Crystal	Case	Theory	Shortest bond from adsorbate N to surface Ru [angstrom]	Largest adsorption-induced change in N-H bond length [angstrom]
NH3 adsorbed on Ru(0001) precovered with 1 ML H in fcc hollows	coverage 0.99 × 10¹⁴ cm⁻², molecular state	r2SCAN+rVV10	2.35	0.002